Computed values

crystal & space group & case & method & remark & net magnetization [μB per atom] \\
\hline
WVS₂Te₂ & P6̄m2, #187 & AFM stacking of FM (0001) layers & rev-vdW-DF2 & - & 0.00 \\
Fe5Si & P-62m & - & MVS & - & 2.06 \\
rhombohedral KIn$_2$TiCl$_6$ & R3 & -2% strain applied along the [1-100] axis & HSE06 hybrid DFT & - & 0.10 \\
monoclinic RhCo$_6$ & C2/m & +1.5% biaxial strain parallel to (001) & DFT (PBEsol) & - & 1.51 \\
orthorhombic MnCo$_4$Al$_2$Cd & Pmmm & in the unit cell of MnCo$_4$Al$_2$In & r2SCAN meta-GGA & - & 0.83 \\
CsGdS2 & P63/mmc & - & SOGGA & - & 1.75 \\
monoclinic C$_6$H$_{14}$Cl$_4$CoAs$_2$ & P2$_1$/c & - & B1WC & - & 0.11 \\
RuCoCuAl & P4mm & +2.25% shear strain between [001] and [110] & rMS-RPBEl & - & 0.47 \\
Fe5Sn4Si & P4/mmm & - & WC & - & 0.00 \\
Mn3Pt & Pm-3n & - & MS0 & not the ground state & 1.39 \\
FeCoPt & Pnma & on the lattice of FeCoNi & DFT (PBEsol) & - & 1.07 \\
hexagonal WTiCrC$_3$ & P-6m2 & P-6m2-ordered, unlike-pair fraction 14% & r2SCAN-L & - & 0.11 \\
rhombohedral ScBiFe$_2$O$_6$ & R3 & collinear AFM, moments changing sign from one (0001) plane to the next & r2SCAN meta-GGA & - & 0.00 \\
rhombohedral Ru$_2$Co$_4$Cu & R3m & - & DFT (PBEsol) & doubtful & 0.81 \\
cubic Np$_3$Te$_4$ & I-43d & - & vdW-DF2 & - & 1.86 \\
rhombohedral TiGaF$_6$ & R-3 & - & r2SCAN meta-GGA & - & 0.12 \\